DFT results

Task: estimate the LAK on r²SCAN geometries result for a Ga atom (bonded to 5 O at 1.87 to 2.09 Å) in a-InGaZnO4 obtained at a quenching rate of 3 K ps⁻¹ (quenched sample no. 3, free of defects) (remark: such values missed their lab check; a learned potential made the glass).
Answer: ⁷¹Ga QCC (C_Q) -7.5 MHz